Calculated properties

Q: What does a mean-field microkinetic model on RPBE//rev-vdW-DF2 (worse than guessing on published processes) give for two-step (AB) thermal ALD of W on single-crystal W(110), A = WCl₆, B = CH₃CH₂OH (doses: 10 Pa for 2 s then 100 Pa for 10 s, with 5 s purges) (remark: this model missed its lab check; etching, with solid WC favoured; that may be false, as this functional puts deposition too far uphill; etching may be this functional's error)?
A: The net GPC (W, 400 °C) is -0.34 atoms/nm².